Relaxed structures from a DFT study of C on O's site next to Y on Zr's site in ZrO2 (P21/c)

They can include metastable forms and reference structures, such as a clean host or a free molecule. Learned potentials proposed many of the starting structures, and made any amorphous part.

A periodic cell (CO95YZr47, charge +3), relaxed in r2SCAN:
144
Lattice="-4.2817 -10.4501 -5.2588 4.2817 -10.4501 5.2588 -11.1779 5.2251 5.2588" pbc="T T T"
Zr -3.359 -10.208 -3.718
O -4.956 -9.103 -2.742
O -4.483 -11.8 -2.492
O -4.461 -6.55 -2.527
O -7.747 -9.551 -1.892
O -2.621 -14.794 -1.832
O -2.606 -9.52 -1.833
Zr -6.044 -10.666 -1.54
Zr -6.104 -5.498 -1.545
Zr -3.806 -13.28 -1.087
Zr -8.982 -8.077 -1.114
Zr -3.831 -8.038 -1.109
O -2.068 -17.448 -0.84
O -2.094 -12.175 -0.79
O -7.247 -12.149 -0.814
O -12.435 -6.921 -0.796
O -7.285 -6.943 -0.789
O -2.163 -6.784 -0.773
O -5.379 -14.41 -0.115
O -0.231 -14.369 -0.118
O -10.551 -9.178 -0.108
O -5.388 -9.186 -0.14
O -0.296 -9.131 -0.124
O -5.498 -3.995 -0.081
O -0.258 -3.963 -0.138
O -10.547 -3.946 -0.119
O -0.115 -19.507 -0.029
O -4.91 -11.721 0.117
O -10.084 -6.507 0.117
O -4.94 -6.496 0.109
O -8.176 -8.786 0.729
O -3.066 -3.521 0.662
O -3.045 -13.961 0.812
O -3.072 -8.688 0.788
O -13.283 -3.508 0.802
O -8.224 -3.527 0.805
Zr -1.333 -18.073 1.097
Zr -6.489 -12.836 1.098
Zr -1.359 -12.849 1.104
Zr -11.648 -7.62 1.111
Zr -6.504 -7.632 1.1
Zr -1.395 -7.539 1.09
Zr -11.616 -2.391 1.115
Zr -1.289 -2.462 1.168
Zr -6.554 -2.418 1.168
Zr 0.897 -15.495 1.439
Zr -4.269 -15.461 1.525
Zr -9.399 -10.214 1.528
Zr -4.255 -10.225 1.496
Zr 0.66 -10.125 1.488
Zr -9.414 -5.03 1.531
Zr -4.273 -5.014 1.545
Zr 0.931 -5.018 1.527
Zr -4.243 0.22 1.527
O -2.514 -0.931 1.709
O -2.544 -16.583 1.817
O -2.521 -11.31 1.807
O -12.852 -6.125 1.845
O -7.706 -11.369 1.86
O -7.748 -6.226 1.928
O -2.555 -6.083 1.852
O -7.679 -0.901 1.856
O -5.83 -14.329 2.512
O -10.979 -9.103 2.52
O -5.809 -9.096 2.496
O -0.783 -9.059 2.487
O -10.962 -3.901 2.523
O -5.833 -3.892 2.53
O -0.665 -3.882 2.514
O -5.824 1.335 2.515
O -0.608 -14.37 2.563
O -5.349 -17.017 2.745
O -5.344 -11.784 2.739
O -0.204 -6.555 2.736
O -5.349 -6.549 2.735
O -10.491 -11.755 2.753
O -0.229 -11.794 2.758
O -10.516 -6.564 2.762
O -10.469 -1.385 2.757
O -5.347 -1.342 2.754
C 2.458 -13.113 3.03
O 1.888 -14.293 3.221
O 1.536 -9.648 3.304
O -8.641 -14.783 3.425
O -3.49 -14.784 3.418
O -3.515 -9.576 3.43
O -8.562 -9.423 3.35
O -8.605 -4.317 3.392
O -3.462 -4.292 3.392
O -8.619 0.896 3.448
Zr -6.919 -15.889 3.734
Zr -12.079 -10.665 3.716
Zr -6.903 -10.653 3.703
Zr -1.84 -10.651 3.745
Zr -12.094 -5.447 3.721
Zr -1.765 -5.441 3.75
Zr -11.935 -0.293 3.739
Zr -6.928 -5.455 3.763
Zr -6.912 -0.221 3.761
Zr -4.696 -13.288 4.145
Zr -9.761 -13.233 4.149
O 2.225 -12.353 4.054
Zr 0.468 -8.063 4.141
Zr -4.658 -8.027 4.13
Zr -9.819 2.408 4.144
Zr -9.83 -8.046 4.163
Zr -9.796 -2.889 4.16
Zr -4.676 -2.827 4.156
Zr 0.149 -13.27 4.254
O -2.948 -6.948 4.448
O -2.95 -12.202 4.461
O -8.124 -12.082 4.511
O -8.122 -1.741 4.469
O -8.249 -6.735 4.772
O -6.24 -9.167 5.133
O -1.093 -9.202 5.141
O -6.248 -3.968 5.139
O -5.754 -6.523 5.332
O -0.656 -11.753 5.394
O -10.94 -11.673 5.357
O -5.761 -11.71 5.373
O -10.957 -6.467 5.414
O -0.617 -6.514 5.372
O -10.915 -1.285 5.364
O -5.787 -1.274 5.385
O -11.007 3.922 5.42
O -9.001 -8.883 5.92
O 1.274 -8.779 5.996
O -3.908 -8.732 6.047
O -9.045 -3.662 6.045
O -3.903 -3.516 6.038
O -9.095 1.728 6.05
Zr -7.263 -7.763 6.316
Zr -2.195 -7.62 6.37
Zr -7.34 -2.393 6.354
Zr -5.058 -10.243 6.77
Zr -5.099 -5.015 6.76
O -3.397 -6.125 7.084
O -8.561 -0.915 7.078
O -8.572 -11.334 7.178
O -6.628 -3.815 7.738
O -6.619 -9.195 7.774
O -6.3 -6.577 7.887
Y -7.703 -5.228 9.05

A periodic cell (CO95YZr47, charge +2, net moment 1 μB), relaxed in r2SCAN:
144
Lattice="-4.2817 -10.4501 -5.2588 4.2817 -10.4501 5.2588 -11.1779 5.2251 5.2588" pbc="T T T"
Zr -3.39 -10.228 -3.732
O -4.999 -9.102 -2.739
O -4.596 -11.731 -2.499
O -4.471 -6.571 -2.513
O -7.764 -9.678 -1.916
O -2.604 -14.85 -1.752
O -2.657 -9.58 -1.812
O -2.578 -4.22 -1.822
Zr -6.088 -5.466 -1.551
Zr -5.988 -10.578 -1.418
Zr -3.826 -13.293 -1.094
Zr -8.965 -8.083 -1.12
Zr -3.785 -8.017 -1.093
O -2.031 -17.59 -0.917
O -7.178 -12.193 -0.938
O -7.223 -7.023 -0.865
O -2.094 -12.205 -0.835
O -12.351 -7.002 -0.837
O -2.072 -6.948 -0.799
O -0.215 -19.627 -0.102
O -5.404 -14.409 -0.097
O -0.232 -14.4 -0.113
O -10.54 -9.2 -0.107
O -5.358 -9.165 -0.082
O -0.245 -9.212 -0.09
O -10.581 -3.971 -0.1
O -5.476 -3.972 -0.15
O -0.176 -4.019 -0.139
O -4.901 -11.7 0.141
O -10.041 -6.514 0.109
O -4.923 -6.493 0.113
O -3.19 -3.442 0.75
O -3.108 -13.898 0.833
O -8.187 -8.755 0.758
O -3.041 -8.694 0.838
O -13.379 -3.471 0.841
O -8.26 -3.493 0.819
O -2.563 -0.627 0.858
Zr -1.364 -18.083 1.109
Zr -1.362 -12.868 1.086
Zr -6.47 -12.839 1.095
Zr -11.634 -7.632 1.108
Zr -6.499 -7.607 1.109
Zr -1.304 -7.632 1.131
Y -1.278 -2.522 1.104
Zr -11.641 -2.393 1.125
Zr -6.539 -2.413 1.1
Zr -4.27 -15.455 1.534
Zr 0.901 -15.447 1.526
Zr 0.883 -10.348 1.523
Zr -9.4 -10.243 1.515
Zr -9.426 -5.018 1.535
Zr -4.26 -5.008 1.516
Zr 0.941 -5.047 1.549
Zr -4.41 0.279 1.485
Zr -4.232 -10.216 1.552
O -2.486 -16.479 1.74
O -7.661 -11.323 1.786
O -2.502 -11.295 1.798
O -12.85 -6.101 1.8
O -7.694 -6.113 1.814
O -2.499 -6.071 1.791
O -7.676 -0.88 1.821
O -0.698 -14.359 2.507
O -5.852 -14.314 2.521
O -10.978 -9.128 2.521
O -5.824 -9.09 2.516
O -10.999 -3.89 2.535
O -5.834 -3.87 2.507
O -5.883 1.366 2.544
O -0.518 -9.138 2.573
O -0.592 -3.952 2.594
O -5.347 -17.019 2.734
O -10.475 -11.811 2.735
O -5.347 -11.784 2.749
O -0.229 -11.844 2.72
O -10.523 -6.58 2.743
O -5.356 -6.558 2.74
O -5.329 -1.322 2.718
O -0.2 -6.598 2.761
O -10.505 -1.365 2.764
O -3.543 -14.838 3.449
O -8.629 -9.552 3.41
O -3.498 -4.344 3.419
O -8.68 -14.819 3.452
O -3.499 -9.569 3.461
O -8.669 -4.358 3.463
O -8.655 0.815 3.467
Zr -6.921 -15.894 3.743
Zr -12.056 -10.683 3.735
Zr -6.913 -10.66 3.721
Zr -1.806 -10.689 3.728
Zr -12.098 -5.446 3.722
Zr -6.926 -5.431 3.732
Zr -1.777 -5.436 3.722
Zr -12.064 -0.223 3.728
Zr -6.932 -0.249 3.753
O 1.493 -10.104 4.003
Zr 0.336 -13.329 4.146
Zr -9.831 -8.071 4.148
Zr -4.667 -2.809 4.125
Zr -9.785 2.353 4.147
Zr -4.72 -13.29 4.155
Zr -9.806 -13.249 4.176
Zr -4.7 -8.038 4.154
Zr 0.424 -8.004 4.242
Zr -9.86 -2.857 4.187
O -3.001 -12.211 4.41
O -2.967 -6.962 4.44
O -8.105 -12.171 4.455
O -8.136 -6.922 4.486
O -8.121 -1.783 4.469
C 1.712 -11.269 4.76
O -6.267 -9.178 5.135
O -6.249 -3.951 5.136
O -1.184 -9.174 5.165
O -0.634 -6.495 5.345
O -10.887 3.954 5.267
O -10.957 -11.705 5.373
O -5.79 -11.721 5.383
O -0.758 -11.707 5.359
O -10.939 -6.5 5.373
O -5.785 -6.484 5.354
O -10.918 -1.309 5.402
O -5.776 -1.281 5.356
O -9.072 -8.734 6.046
O -3.922 -3.45 6.042
O -3.967 -8.686 6.104
O -9.092 1.745 6.104
O 1.061 -8.519 6.192
O -9.091 -3.556 6.205
Zr -7.346 -7.639 6.347
Zr -2.247 -7.599 6.367
Zr -7.355 -2.409 6.359
Zr -5.074 -4.986 6.735
Zr -5.124 -10.244 6.782
O -3.363 -6.045 7.045
O -8.561 -11.323 7.094
O -8.508 -0.869 7.066
O -8.557 -6.172 7.236
O -6.684 -9.117 7.764
O -6.687 -3.889 7.766
O -6.125 -6.605 7.942
Zr -7.515 -5.428 8.949

A periodic cell (CO95YZr47, net moment 1 μB), relaxed in r2SCAN:
144
Lattice="-4.2817 -10.4501 -5.2588 4.2817 -10.4501 5.2588 -11.1779 5.2251 5.2588" pbc="T T T"
Zr -3.361 -10.219 -3.707
O -4.947 -9.095 -2.737
O -4.435 -11.763 -2.479
O -4.496 -6.58 -2.52
O -2.581 -14.783 -1.827
O -7.8 -9.562 -1.813
O -2.609 -9.566 -1.802
O -2.688 -4.462 -1.806
Zr -6.057 -10.661 -1.562
Zr -6.094 -5.474 -1.531
Zr -3.82 -13.284 -1.118
Zr -8.989 -8.067 -1.107
Zr -3.824 -8.059 -1.101
O -2.082 -17.389 -0.8
O -7.237 -12.179 -0.838
O -2.08 -12.189 -0.816
O -12.388 -6.971 -0.827
O -7.27 -6.957 -0.795
O -2.071 -6.997 -0.815
O -0.177 -4.024 -0.16
O -0.197 -19.544 -0.072
O -5.406 -14.402 -0.117
O -0.222 -14.388 -0.115
O -10.554 -9.186 -0.112
O -5.402 -9.185 -0.123
O -0.23 -9.192 -0.088
O -10.557 -3.957 -0.117
O -5.534 -4.019 -0.107
O -4.92 -11.72 0.115
O -10.075 -6.495 0.125
O -4.913 -6.515 0.109
O -3.183 -3.477 0.687
O -3.079 -13.944 0.802
O -8.216 -8.726 0.8
O -3.076 -8.71 0.825
O -13.332 -3.484 0.816
O -8.239 -3.496 0.81
Zr -1.34 -18.051 1.112
Zr -6.483 -12.831 1.091
Zr -1.369 -12.837 1.092
Zr -11.647 -7.62 1.11
Zr -6.493 -7.625 1.101
Zr -1.347 -7.616 1.106
Zr -11.613 -2.398 1.115
Zr -6.496 -2.413 1.099
Y -1.315 -2.443 1.071
Zr -4.274 -15.451 1.52
Zr 0.916 -15.476 1.526
Zr -9.403 -10.218 1.525
Zr -4.268 -10.233 1.512
Zr -9.407 -5.011 1.533
Zr -4.261 -4.994 1.493
Zr 0.921 -5.024 1.526
Zr -4.252 0.213 1.519
Zr 0.849 -10.222 1.58
O -2.549 -16.548 1.814
O -7.684 -11.325 1.823
O -2.564 -11.325 1.805
O -12.813 -6.095 1.822
O -2.512 -6.077 1.787
O -7.681 -0.892 1.824
O -2.526 -0.774 1.767
O -7.713 -6.158 1.87
O -0.712 -14.353 2.491
O -5.849 -14.323 2.509
O -10.972 -9.105 2.515
O -5.836 -9.101 2.512
O -0.665 -9.129 2.512
O -10.973 -3.892 2.531
O -5.829 -3.884 2.513
O -5.85 1.344 2.514
O -0.618 -3.945 2.557
O -5.356 -17.02 2.745
O -10.482 -11.784 2.745
O -5.357 -11.788 2.743
O -0.294 -11.798 2.733
O -5.359 -6.567 2.739
O -0.196 -6.597 2.747
O -5.352 -1.345 2.737
O -10.497 -6.572 2.77
O -10.488 -1.364 2.754
O -8.664 -14.804 3.439
O -3.53 -14.802 3.433
O -3.52 -9.577 3.444
O -8.617 -9.508 3.429
O 1.705 -9.541 3.441
O -8.625 -4.318 3.412
O -3.479 -4.326 3.399
O -8.644 0.878 3.441
C 2.235 -12.223 3.629
Zr -6.929 -15.899 3.735
Zr -12.064 -10.662 3.735
Zr -6.914 -10.653 3.722
Zr -1.81 -10.678 3.744
Zr -12.072 -5.449 3.748
Zr -6.923 -5.439 3.737
Zr -1.757 -5.438 3.719
Zr -12.083 -0.25 3.731
Zr -6.924 -0.223 3.732
Zr 0.341 -13.354 4.074
Zr -4.703 -13.289 4.149
Zr -4.674 -8.043 4.143
Zr -4.673 -2.828 4.132
Zr -9.846 2.398 4.14
Zr -9.789 -13.238 4.165
Zr 0.488 -8.059 4.167
Zr -9.841 -8.048 4.187
Zr -9.838 -2.858 4.17
O -8.093 -12.162 4.448
O -2.984 -12.192 4.446
O -2.958 -6.961 4.427
O -8.127 -1.736 4.467
O -8.197 -6.814 4.639
O -6.277 -9.154 5.148
O -1.112 -9.184 5.132
O -6.239 -3.96 5.123
O -10.868 4.034 5.319
O -10.923 -11.7 5.372
O -5.777 -11.702 5.373
O -0.652 -11.739 5.355
O -10.938 -6.488 5.41
O -5.778 -6.503 5.353
O -0.638 -6.488 5.37
O -10.924 -1.312 5.392
O -5.783 -1.268 5.369
O -3.921 -3.48 6.049
O -9.045 -8.77 6.061
O -3.938 -8.712 6.068
O 1.203 -8.677 6.081
O -9.012 -3.64 6.059
O -9.093 1.744 6.069
Zr -7.345 -2.39 6.346
Zr -7.312 -7.679 6.363
Zr -2.198 -7.625 6.354
Zr -5.084 -5.004 6.748
Zr -5.102 -10.241 6.79
O -8.53 -11.344 7.066
O -3.377 -6.093 7.055
O -8.547 -0.917 7.085
O -8.802 -6.488 7.542
O -6.664 -3.863 7.73
O -6.684 -9.129 7.765
O -6.196 -6.551 7.927
Zr -7.605 -5.306 9.035
